Computed values

With TASK, we obtain for W on Ga's site near the interface of amorphous SiO2 on β-Ga2O3(-201) (2.6 Å into the β-Ga2O3 from interface 1) (remark: one site in one model) a (+3/+2) trap energy level above the β-Ga<sub>2</sub>O<sub>3</sub> valence band (E<sub>T</sub> − E<sub>V</sub>) of 1.20 eV, a (+2/+1) trap energy level above the β-Ga<sub>2</sub>O<sub>3</sub> valence band (E<sub>T</sub> − E<sub>V</sub>) of 2.30 eV and a (+1/0) trap energy level above the β-Ga<sub>2</sub>O<sub>3</sub> valence band (E<sub>T</sub> − E<sub>V</sub>) of 3.26 eV.